DFT results

Task: estimate the PBEsol result for PdTi2Si3 (C222) (same cell size and shape as Ti2GeSi3).
Answer: DOS near EF (about ±0.4 eV) 0.741 states/eV per atom

Task: estimate the r²SCAN+rVV10 result for B6N5As (Amm2) (remark: doubtful).
Answer: DOS near EF (about ±0.4 eV) 0.083 states/eV per atom

Task: estimate the r2SCAN result for Au2ZnSnSe4 (Ama2).
Answer: DOS near EF (about ±0.4 eV) 0.364 states/eV per atom

Q: What does vdW-DF-cx give for WTe2 (Pmn21)?
A: The DOS near EF (about ±0.4 eV) is 0.297 states/eV per atom.

Q: What does revPBE give for Co8NbTi3 (R3m)?
A: The DOS near EF (about ±0.4 eV) is 1.404 states/eV per atom.

Task: estimate the LDA result for CrHfSb2 (P-3m1) (+2% (0001) biaxial strain).
Answer: DOS near EF (about ±0.4 eV) 0.617 states/eV per atom, largest local magnetic moment (spin contribution) 2.367 μB, energy difference ΔE with respect to the unstrained lattice 4.490 meV per atom and avg. in-plane stress (+ = tension) 1.520 GPa

Task: estimate the SCAN result for Pb3Si3CGe5 (P3m1).
Answer: DOS near EF (about ±0.4 eV) 0.167 states/eV per atom

Task: estimate the vdW-DF-cx result for NbHf2TiO8 (P2) (+1.5% [010] uniaxial strain) (remark: doubtful: the average over energy may be far from the value at the Fermi level itself, and can even change the other way).
Answer: DOS near EF (about ±0.4 eV) 0.329 states/eV per atom and spin polarization around the Fermi energy 50.69 %